Crystal; Symmetry; System; Theory; Remark; Result
UH8C14O6; C2/m; (100) face, O termination above 4 H, from the bulk band edges; DFT-HSE06; -; ionization potential 6.76 eV
Ta2Ge; Pnma; dilute Ga impurity; DFT-r2SCAN; "it replaces Ge; with a chemical potential of -0.87 eV for the replaced atom"; heat of solution from its element -0.71 eV
Ti3P-type Nb3Si; P4_2/n; dilute As impurity; DFT-r2SCAN; "it replaces Si; with a chemical potential of -1.97 eV for the replaced atom"; heat of solution from its element -2.20 eV
BaWTeO5F2; P21/c; Sb on Te's site; r²SCAN with HSE06 band edges; -; "transition level above valence band (+1/-1) 2.16 eV; transition level below conduction band (+1/-1) 2.38 eV"
Zn3Ag2F8; C2/m; zinc vacancy, site 2a at 0 0 0, in the growth that favours it most; r²SCAN with HSE06 band edges; further charges may be stable; formation energy with Fermi level in mid gap -0.55 eV
C6H5Cl2NaO4S; P21/c; self-trapped hole; r²SCAN+rVV10; -; "trapping energy 0.29 eV; level above valence band 0.70 eV; distortion energy 0.41 eV; hopping barrier 0.07 eV"
antiperovskite SnFe3C; -; (110) face, a half layer of Fe termination above FeSnC; DFT-r2SCAN; -; work function 4.30 eV
Hg3MgTe4; P-43m; fluorine-on-tellurium substitution; DFT-HSE06; -; "transition level above valence band (+1/0) 0.77 eV; transition level below conduction band (+1/0) 0.00 eV"
m-ZrO2; -; niobium-on-zirconium substitution adjacent to the oxygen self-interstitial; PBE0; Nb_Zr–O_i(+1) is lower with its parts further apart; "transition level above valence band (+2/+1) 1.38 eV; transition level above valence band (+1/-1) 2.51 eV"
TaSr2N3; C2/c; tantalum self-interstitial, in the growth that favours it most; r²SCAN with HSE06 band edges; -; formation energy with Fermi level in mid gap 2.85 eV
Eu2PI; R-3m; (10-11) face, I termination above Eu and, on the other side, Eu termination above P; r²SCAN+rVV10; -; "mean surface energy 0.84 J/m²; mean tensile surface stress averaged over directions 0.3 N/m"
Ba2CaTeO6; Fm-3m; O vacancy; r²SCAN with HSE06 band edges; further charges may be stable; "unpaired electrons (charge +2) 0.00; unpaired electrons (charge +1) 1; unpaired electrons (charge 0) 0.00"
ScAl3N4; Cm; (11-1) surface, ending in Al2N2 over ScAlN2, from the bulk band edges; DFT-r2SCAN; -; ionization potential 6.46 eV
X1-Gd2SiO5; -; (010) face, O termination above GdO, from the bulk band edges; DFT-HSE06; -; ionization potential 7.53 eV
GaAlP2; I-42d; Al vacancy, in the growth that favours it most; r²SCAN with HSE06 band edges; further charges may be stable; formation energy with Fermi level at valence band top (charge -3) 7.56 eV
stannite-type InZn2CuS4; -; (101) face, a half layer of Cu termination above S, from the bulk band edges; DFT-r2SCAN; -; ionization potential 5.57 eV
SrZr(PO4)2; P-1; O vacancy, site 2i at 0.31 0.9 0.58; r²SCAN with HSE06 band edges; further charges may be stable; "zero phonon line (electron capture at charge +1) 3.44 eV; relaxation energy (electron capture at charge +1) 1.67 eV; mean phonon energy (electron capture at charge +1) 79 meV; lower bound on the Huang Rhys factor (electron capture at charge +1) 21.1; classical barrier to nonradiative capture (electron capture at charge +1) 0.47 eV; emission peak if radiative (electron capture at charge +1) 1.77 eV"
AlSrF5; P2_1/c; hydrogen in an interstitial position; r²SCAN with HSE06 band edges; -; "transition level above valence band (+1/-1) 6.47 eV; transition level below conduction band (+1/-1) 3.35 eV"
sapphire (Al2O3); -; oxygen self-interstitial; PBE0; the host may rearrange around O_i(+2); transition level above valence band (+2/+1) 0.47 eV
burpalite (ZrCaNa2Si2O7F2); -; magnesium-on-sodium substitution, site 4e at 0.11 0.07 0.12, in the growth that favours it most; r²SCAN with HSE06 band edges; -; formation energy with Fermi level in mid gap -0.79 eV
SiTe; Cmc2_1; (010) face, Te termination above Si, from the bulk band edges; r²SCAN+rVV10; -; ionization potential 4.68 eV
Cu2Sc; I4/mmm; (101) face, Sc termination above Cu and, on the other side, Cu termination above Cu; DFT-r2SCAN; -; "mean surface energy 1.96 J/m²; mean tensile surface stress averaged over directions 1.7 N/m"
RuDy2B6; Pbam; (041) face, B termination above 2 B; DFT-r2SCAN; -; outer atoms move out from slab middle (B) -0.23 Å
AlGaSe3; Cc; (010) face, AlSe2 termination above Ga2Se2, from the bulk band edges; DFT-HSE06; -; ionization potential 6.03 eV